When an O vacancy (charge +2; 4.5 Å into the orthorhombic Hf0.5Zr0.5O2 from the interface; nearest its centre are Zr at 2.2 Å, O at 2.3 Å and Hf at 2.4 Å) in a stack of interface model of orthorhombic Hf0.5Zr0.5O2(100) on a-SiO2 is calculated with PBEsol on HSE06 geometries (remark: atoms' shifts narrowly missed their lab check; one small model of the interface; the alloy is an ordered stand-in; includes a wider rearrangement of the stack), the initial-state Zr 3d BE with the defect minus that without it, for one atom 2.2 Å from the defect center is 0.37 eV, the initial-state O 1s BE with the defect minus that without it, for one atom 2.3 Å from the defect center is 0.48 eV, the initial-state Hf 4f BE with the defect minus that without it, for one atom 2.4 Å from the defect center is 0.34 eV, the initial-state O 1s BE with the defect minus that without it, for one atom 2.4 Å from the defect center is 0.66 eV, the initial-state Zr 3d BE with the defect minus that without it, for one atom 2.5 Å from the defect center is 0.12 eV and the initial-state O 1s BE with the defect minus that without it, for one atom 2.5 Å from the defect center is 0.45 eV.